| crystal | symmetry | method | result |
|---|---|---|---|
| CsKPdI₂Cl₂ | P2/m | hybrid DFT (HSE06) | average distance between each Cl atom and its closest neighbour 2.318 Å; average distance between each I atom and its closest neighbour 2.633 Å |
| K₂AuBr₂Cl₂ | Cmmm | DFT (r2SCAN) | average distance between each Cl atom and its closest neighbour 2.431 Å |
| K₂HfF₄Cl₂ | C2/m | DFT (r2SCAN) | average distance between each Cl atom and its closest neighbour 2.502 Å |
| CaMnCl₆ | C2 | r²SCAN+rVV10 | average distance between each Cl atom and its closest neighbour 2.283 Å |